Computed values

[ωB97M-V//PBE0-D3(BJ)] gaseous Co(acac)3, acac: acetylacetonate: ground-state spin multiplicity = 1
[ωB97M-V//ωB97X-D3(BJ)] gaseous Rh(CH3C(O)CHC(CH2)O)(cod), cod: 1,5-cyclooctadiene: ground-state spin multiplicity = 2
[ωB97M-V//ωB97X-D3(BJ)] gaseous MoO(OEt), name: ethoxooxomolybdenum: ground-state spin multiplicity = 4
[ωB97M-V//ωB97X-D3(BJ)] gaseous MnF2⁻, anion of: manganese difluoride: ground-state spin multiplicity = 5